{"formula": "cubic NiAl", "sg": "Pm3̄m", "case": "free-standing 0.61 nm thick (110) film, thickness: 3 atomic layers, adsorbate: Cl (ordered, top side only), coverage: 8.6 atoms/nm²", "xc": "PBEsol on rescaled r2SCAN geometries", "remark": "not checked against measurements; the adsorbed atoms are so close that they probably repel and overlap", "adsorption energy per Cl atom (against ½ Cl2, negative if bound, without zero-point energy) [eV]": -1.77}